Computed values

formula	space group	system	theory	remark	conduction-band effective mass [mₑ]
AuNCO	Cmcm	at 8 GPa	M06-SX	-	0.20
Ba2CrNbO6	Fm-3m	+0.8% uniaxial strain along [111]	DFT (PBEsol)	not the ground state	0.57
Hg2SiS4	I-42m	-	vdW-DF2	-	0.19
Al3GaSe6	Cm	+1.5% biaxial strain in the (001) plane	MGGAC	-	0.47
Sr5B3O9F	Cm	on the lattice of Ca5B3O9F	DFT (r2SCAN)	-	0.60
BaBF5	Pmn21	+1.5% biaxial strain in the (001) plane, other dimensions held	DFT (PBEsol)	-	0.57
FeCuBr2I2	P1	-1% biaxial strain in the (001) plane	r²SCAN+rVV10	-	4.65
InGa2B3N6	P-62m	-	SOGGA	doubtful: the result may owe much to the strain of another method's geometry	0.45
Cs5AuO2Te	P4/mmm	+1.5% uniaxial strain along [001]	DFT (PBEsol)	doubtful	0.56
BiMg6Ca3Sb2As3	P31m	-	DFT (r2SCAN)	-	0.36
C28H26Si2	P-1	-	TASK	doubtful	4.63
BaCa4Te3Se2	Cm	+2.4% biaxial strain in the (010) plane	DFT (PBEsol)	doubtful	0.37
SrCs2F4	I4/mmm	-	r²SCAN+D4	-	0.48
YSb2O4Cl	P4/mmm	-	DFT (PBEsol)	-	0.26
Zn4Mg4TeSSe6	Cm	-	DFT (PBEsol)	-	0.14
Hf2FePdP2	P-4m2	-	DFT (r2SCAN)	-	0.37
C4H5IN2O	P-1	-4.5% biaxial strain in the (010) plane	N12	doubtful	1.60
C5H10F6N2O4Se2	P21/c	-	rVV10	doubtful	6.69
Na3Ba3Sb2Bi	P-62m	at 3 GPa	GLLB-SC	-	0.29
ordered Hg0.25Zn0.75S	P3m1	+2% biaxial strain in the (0001) plane, other dimensions held	DFT (PBEsol)	-	0.11
L-cysteine form I (C3H7NO2S)	-	-	r²SCAN+D3(BJ)-ATM	-	2.46
Zn2Hg2BeSe5	R3m	-	DFT (r2SCAN)	-	0.07
C22H24S2	P-1	at 2 GPa	rVV10	-	4.38
Ti3Sr2BaO9	P-3m1	+2.4% uniaxial strain along [11-20], other dimensions held	mBJ	doubtful: the result may have an error that comes from the set-up or the analysis	0.81